Calculated properties

white tin (tin), (001) in-plane biaxial strain of -2.4% / PET-OMAD-S (machine-learned potential) / wavenumber of the lowest-lying optical phonon at the Brillouin zone centre (negative if imaginary) 46.66 cm⁻¹
B3 zinc(II) oxide, (111) in-plane biaxial strain of +1% / PBEsol / isotropic aggregate V<sub>P</sub> 5.837 km s⁻¹ / transverse elastic wave velocity in the polycrystal 2.662 km s⁻¹ / θ<sub>D</sub> from the mean sound velocity 391.2 K; vs measured: unstrained ZnO (P63mc): longitudinal speed of sound = 6340 m/s, transverse speed of sound = 3 km/s; unstrained ZnO (wurtzite, P63mc): Debye temperature = 415.8 K (single crystal, 293 K, from elastic constants, ultrasonic pulse)